First-principles data

HSE06 on r2SCAN geometries run on InGaZnO4 (amorphous, low density, 4.75 g/cm³), O atom (bonded to 2 In and 1 Ga; 2.60 Å from the defect) at interstitial H (charge -1; as a hydroxyl; nearest metals In at 2.6 Å, Zn at 2.7 Å, In at 2.7 Å, Ga at 3.0 Å and Ga at 3.1 Å) (remark: such values missed their lab check; a learned potential made the glass; metals trap two of the electrons, and in HSE06 such forms are almost never as stable as charge +1) finished: C_Q(¹⁷O) = 5.92 MHz